Simulation summary

r2SCAN+rVV10 gives Bi2GaLa7N2 (space group I4/mmm, #139) a N 2p contribution to N(EF) in states per eV per N atom of 0.063.
r2SCAN gives MoNb6Ti2 (space group P-1, #2) a principal component of the electric field gradient at the titanium site of 1.04 ×10²¹ V/m², an asymmetry parameter of the electric field gradient at Ti of 0.48, a Ti quadrupolar coupling magnitude of 6.21 MHz, a position of the highest-frequency peak in the titanium NQR spectrum of 1.30 MHz, a principal component of the electric field gradient at the molybdenum site of 3.17 ×10²¹ V/m² and an asymmetry parameter of the electric field gradient at Mo of 0.45.
r2SCAN predicts that MnAgAu6 (space group Amm2) has a Drude plasma energy ħΩ_p of 6.21 eV, a root-mean-square Fermi velocity of 8.90 ×10⁵ m/s, a ρλ of 11.9 ×10⁻¹⁶ Ω m², an ωp,min of 5.46 eV, a ħω_p (max) of 6.75 eV and a figure of merit ρλ along the optimal transport axis of 10.6 ×10⁻¹⁶ Ω m².
r2SCAN gives Ag3Li4KF12 (space group Im-3, #204) a magnetic polarization J of 0.10 T and a DOS spin polarization at EF of 100 %.
r2SCAN+rVV10 predicts that NaLi4I5 (space group I4/mmm) has a m* of holes parallel to the (001) plane of 1.3 m_e and an effective mass of holes in the c direction of 2.1 m_e.
r2SCAN+rVV10 predicts that SnCaK2Te4 (space group I-42m, #121) has an electron eff. mass (ab plane) of 0.45 m_e and an electron effective mass me* along the c direction of 0.42 m_e.
r2SCAN predicts that Zn5Ta4 (space group I4/mmm, #139) has an ε″ (interband, 3 eV) of 16 and an ε″ (interband, 5 eV) of 12.
r2SCAN predicts that PtIrO4 (space group P2/m) has a Pt 5d contribution to N(EF) in states per eV per Pt atom of 0.22, an Ir 5d contribution to N(EF) in states per eV per Ir atom of 0.62 and an O 2p contribution to N(EF) in states per eV per O atom of 0.15.
r2SCAN gives SnPt5Sc6 (space group P2/m, #10) an ε′(633 nm) of -4.2 and an imaginary part of the dielectric function at 633 nm of 8.9.
r2SCAN predicts that Fe3MgB2 (space group P6_422, #181) has an atomic volume of 10.4 A^3/atom.
r2SCAN gives EuGe3 (space group P63/mmc) a shear elastic modulus of 24.6 GPa, a Young's modulus of 63.4 GPa, a Poisson's ratio of 0.29, a crystal density of 7.06 g/cm³, a bulk modulus (K) of 49.7 GPa and a universal anisotropy factor AU of 0.81.
r2SCAN+rVV10 predicts that GdPSe3S (space group P-1, #2) has an average volume of gadolinium atoms by Bader partitioning of 17.4 Å³, an average volume of phosphorus atoms by Bader partitioning of 13.5 Å³, an average volume of selenium atoms by Bader partitioning of 32.4 Å³ and an average volume of sulfur atoms by Bader partitioning of 28.3 Å³.
r2SCAN gives Y4Ga6Al7 (space group Im-3m) a bulk modulus K of 79 GPa.
r2SCAN gives Sr2Zn4SnGe3 (space group P-4m2) a DOS at the Fermi level (SOC included) of 0.16 per eV per atom.
r2SCAN+rVV10 predicts that C10H7Br3N2O (space group P-1) has a hull distance of 363 meV per atom, a cohesive energy of the solid of 4.80 eV atom⁻¹ and a crystal density of 2.42 g/cm³.
r2SCAN+rVV10 predicts that Cs8OCl3F3 (space group R-3m, #166) has an electron density-of-states effective mass of 0.53 m_e, an effective density of states at the conduction band edge at room temperature of 9.6e+18 per cm³, a CB1–CB2 separation of 1.01 eV, an effective hole mass of 25 m_e, a valence-band density-of-states effective mass of 25 m_e and an effective density of states at the valence band edge at room temperature of 3.1e+21 per cm³.
r2SCAN predicts that NiCoBaP2 (space group I-4m2, #119) has a principal component of the electric field gradient at the phosphorus site of 0.18 ×10²¹ V/m² and an asymmetry parameter of the electric field gradient at P of 1.
r2SCAN+rVV10 gives PbPF7 (space group P-1, #2) an electron effective mass m* of 1.30 m_e.
r2SCAN predicts that In2Rh4SrGe4 (space group I-42m, #121) has a second-order elastic constant C11 of 220 GPa, a second-order elastic constant C12 of 52.7 GPa, a second-order elastic constant C13 of 93.0 GPa, a second-order elastic constant C33 of 209 GPa, a second-order elastic constant C44 of 75.7 GPa and a second-order elastic constant C66 of 53.5 GPa.
r2SCAN shifted to the HSE06 gap gives RbK2PtO2 (space group Pnnm) a n(0) of 1.89, an electronic part of the relative permittivity (εel) of 3.57, a 589 nm refractive index of 1.90, a long-wavelength Δn of 0.080, a birefringence value (Δn) at λ = 589 nm of 0.131 and a direct absorption onset at α = 1 μm⁻¹ of 1.69 eV.
r2SCAN predicts that Ag2CuP2O7 (space group C2/c) has a theoretical smallest direct gap of 1.30 eV.
r2SCAN predicts that NiFeZrSi2 (space group I-4m2, #119) has a principal component of the electric field gradient at the nickel site of 0.75 ×10²¹ V/m², an asymmetry parameter of the electric field gradient at Ni of 0.11, a Ni quadrupolar coupling magnitude of 2.92 MHz, a position of the highest-frequency peak in the nickel NQR spectrum of 1.46 MHz, a principal component of the electric field gradient at the silicon site of -1.39 ×10²¹ V/m² and an asymmetry parameter of the electric field gradient at Si of 0.79.
r2SCAN+rVV10 shifted to the HSE06 gap gives fluorobenzoic acid (space group P2_1/c, #14) a n(0) of 1.74, an electronic part of the relative permittivity (εel) of 3.04, a 589 nm refractive index of 1.79, a long-wavelength Δn of 0.311, a birefringence value (Δn) at λ = 589 nm of 0.349 and an Abbe number (νd) of 20.
r2SCAN predicts that Y4FeGa (space group P-1) has a second-order elastic constant C45 of -0.3 GPa, a second-order elastic constant C46 of -0.4 GPa and a second-order elastic constant C56 of 1.4 GPa.
HSE06 gives BaLaCuTe3 (space group P21/m) a theoretical smallest direct gap of 1.16 eV, a theoretical Eg (with SOC) of 1.01 eV and a theoretical Eg^dir (with SOC) of 1.01 eV.
r2SCAN gives Nb4AlB (space group P4/mcc) an ε″ (interband, 0.5 eV) of 50, an ε″ (interband, 0.75 eV) of 39, an ε″ (interband, 1 eV) of 36, an ε″ (interband, 1.25 eV) of 39, an ε″ (interband, 1.5 eV) of 35 and an ε″ (interband, 2 eV) of 31.
r2SCAN gives Al2Zn2Sc3 (space group C2/m, #12) a mean net atomic charge of Sc from Bader analysis of 1.32 e, a mean net atomic charge of Zn from Bader analysis of -1.30 e and a mean net atomic charge of Al from Bader analysis of -0.68 e.
r2SCAN gives AgTi3N (space group Pm-3m, #221) a Ti 3d contribution to N(EF) in states per eV per Ti atom of 0.76, an Ag 4d contribution to N(EF) in states per eV per Ag atom of 0.090 and a N 2p contribution to N(EF) in states per eV per N atom of 0.027.
r2SCAN+rVV10 predicts that lithium ammonium monofluorophosphate (space group P2_1/c, #14) has a shear elastic modulus of 19.9 GPa, a Young's modulus of 52.3 GPa, a Poisson's ratio of 0.31, a crystal density of 2.15 g/cm³, a bulk modulus (K) of 45.7 GPa and a universal anisotropy factor AU of 0.37.
r2SCAN+rVV10 shifted to the HSE06 gap predicts that Ba3OSe2 (space group C2/c, #15) has a direct absorption onset at α = 1 μm⁻¹ of 3.61 eV, a theoretical absorption onset relative to the band gap of 0.05 eV, a direct absorption onset at α = 10 μm⁻¹ of 3.90 eV, a direct optical absorption coefficient α at λ = 589 nm of 0.00 per μm and a η_max of an ideal 0.5 μm thick solar cell (direct transitions only) of 0.8 %.
r2SCAN gives YHfRh2 (space group P4/mmm) a DOS at the Fermi level (SOC included) of 0.64 per eV per atom and a cohesive energy with SOC of 5.99 eV atom⁻¹.
r2SCAN+rVV10 shifted to the HSE06 gap gives AgCs2Br3Cl (space group Amm2, #38) a theoretical absorption onset relative to the band gap of 0.06 eV, a direct absorption onset at α = 10 μm⁻¹ of 1.42 eV, a direct optical absorption coefficient α at λ = 589 nm of 0.00 per μm and a η_max of an ideal 0.5 μm thick solar cell (direct transitions only) of 17.8 %.